a sample of WS2 with 10^19.3 P and 10^16.6 O dopant atoms per cubic centimeter that was grown at 1100 °C (anion share 0.55, hydrogen pressure 10^−4 bar) before annealing at 600 °C was studied in our DFT code (r2SCAN) (remark: hydrogen from H2 or its compound with the anion, whichever gives it the lower chemical potential; an upper limit), where its log10 of the compensating charge per cm³ equals 12. Within our DFT code (r2SCAN), WSe2 containing 10^20.3 Nb atoms/cm³, grown at 1100 °C and anion richness 0.65 (0 = anion-poor, 1 = anion-rich) (remark: an upper limit) is found to have a log10 of the compensating charge per cm³ of 12. GaAs doped to 10^16.4 cm⁻³ with carbon and heat-treated at 400 °C following growth at 600 °C in 10^−1 bar of hydrogen with the anion chemical potential a fraction 0.2 of the way from the anion-poor to the anion-rich limit was studied in VASP (PBEsol) (remark: an upper limit), where its log10 of the compensating charge per cm³ equals 12. Within our DFT code (r2SCAN), GaAs containing 10^18.1 Zn atoms/cm³, grown at 600 °C and anion richness 0.55 (0 = anion-poor, 1 = anion-rich) (remark: an upper limit) is found to have a log10 of the compensating charge per cm³ of 12. Si, doped with 10^15 cm⁻³ B and 10^19.2 cm⁻³ C, grown at 850 °C was studied in VASP (PBEsol with hybrid band edges) (remark: an upper limit), where its log10 of the compensating charge per cm³ equals 12. Within our DFT code (r2SCAN), CuGaO2 with 10^19.65 magnesium dopant atoms per cubic centimetre, synthesized at 600 °C with the anion share set to 0.6 and the copper share to 1 (remark: an upper limit) is found to have a log10 of the compensating charge per cm³ of 12. Within VASP (PBEsol), BAs containing 10^19 Be atoms/cm³, grown at 900 °C and anion richness 1 (0 = anion-poor, 1 = anion-rich) (remark: an upper limit) is found to have a log10 of the compensating charge per cm³ of 12. germanium containing 10^19.1 gallium atoms per cm³ and grown at 900 °C was studied in VASP (PBEsol with hybrid band edges) (remark: an upper limit), where its log10 of the compensating charge per cm³ equals 12. Within our DFT code (r2SCAN), WS2 containing 10^20.55 Nb atoms/cm³, grown at 1100 °C and anion richness 0.8 (0 = anion-poor, 1 = anion-rich) (remark: an upper limit) is found to have a log10 of the compensating charge per cm³ of 12. Within VASP (PBEsol), GaSb containing 10^18.16 Zn atoms/cm³, grown at 400 °C and anion richness 0.7 (0 = anion-poor, 1 = anion-rich) (remark: an upper limit) is found to have a log10 of the compensating charge per cm³ of 12. germanium containing 10^19.4 Ga atoms/cm³ and 10^20 Sn atoms/cm³ as grown in a 10^0 bar hydrogen ambient at 610 °C was studied in our DFT code (r2SCAN) (remark: an upper limit), where its log10 of the compensating charge per cm³ equals 12. ZnTe containing 10^16.9 Cu atoms/cm³, grown at 650 °C and anion richness 0.93 (0 = anion-poor, 1 = anion-rich) was studied in HSE (33% exact exchange) defect energies in mass action (remark: an upper limit), where its log10 of the compensating charge per cm³ equals 12. Cu2O grown in a hydrogen ambient (10^0 bar, 1100 °C, anion share 0.55) with N at a doping level of 10^16 cm⁻³ and given a post-growth anneal at 600 °C was studied in VASP (PBEsol with hybrid band edges) (remark: hydrogen from H2 or its compound with the anion, whichever gives it the lower chemical potential), where its log10 of the compensating charge per cm³ equals 19.68, its log10 of the solubility per cm³ equals 15.88 and its supersaturation equals 0.0319 eV. Within VASP (PBEsol), GaAs containing 10^18 Zn atoms/cm³, grown at 520 °C and anion richness 0.5 (0 = anion-poor, 1 = anion-rich) (remark: an upper limit) is found to have a log10 of the compensating charge per cm³ of 12. MgTe grown in a hydrogen ambient (10^0 bar, 300 °C, anion share 0.31) with N at a doping level of 10^19.4 cm⁻³ was studied in VASP (PBEsol with hybrid band edges), where its log10 of the compensating charge per cm³ equals 14.73 and its supersaturation equals 0.846 eV. InSe containing 10^15.2 Cd atoms/cm³, grown at 300 °C and anion richness 1 (0 = anion-poor, 1 = anion-rich) was studied in HSE06 defect energies in mass action (remark: an upper limit), where its log10 of the compensating charge per cm³ equals 12. Within VASP (PBEsol with hybrid band edges), MoTe2 containing 10^15.8 As atoms/cm³, grown at 800 °C and anion richness 0.4 (0 = anion-poor, 1 = anion-rich) (remark: an upper limit) is found to have a log10 of the compensating charge per cm³ of 12. SnS containing 10^18.5 Na atoms/cm³, grown at 280 °C and anion richness 1 (0 = anion-poor, 1 = anion-rich) was studied in VASP (PBEsol) (remark: an upper limit), where its log10 of the compensating charge per cm³ equals 12. Within VASP (PBEsol), germanium–silicon with 50% silicon content, grown at 850 °C and doped with gallium to 10^19.5 atoms/cm³ (remark: an upper limit) is found to have a log10 of the compensating charge per cm³ of 12. Within our DFT code (r2SCAN), 4H-SiC, doped with 10^18.3 cm⁻³ Al, grown at 1500 °C with anion share 0.6 and 10^−1 bar of hydrogen (remark: hydrogen from H2 or its compound with the anion, whichever gives it the lower chemical potential; an upper limit) is found to have a log10 of the compensating charge per cm³ of 12. GaP, doped with 10^17.1 cm⁻³ Zn, grown at 700 °C with anion share 0.55 and 10^−2 bar of hydrogen, annealed at 500 °C was studied in our DFT code (r2SCAN) (remark: an upper limit), where its log10 of the compensating charge per cm³ equals 12. silicon containing 10^19.4 gallium atoms per cm³ and grown at 650 °C was studied in our DFT code (r2SCAN) (remark: an upper limit), where its log10 of the compensating charge per cm³ equals 12. MgTe with 10% ZnTe, doped with 10^15.6 cm⁻³ N, grown at 300 °C with anion share 0.7 and 10^0 bar of hydrogen was studied in VASP (PBEsol) (remark: an upper limit), where its log10 of the compensating charge per cm³ equals 12. GaAs containing 10^17.4 Be atoms/cm³, grown at 600 °C and anion richness 0.5 (0 = anion-poor, 1 = anion-rich) was studied in our DFT code (r2SCAN) (remark: an upper limit), where its log10 of the compensating charge per cm³ equals 12.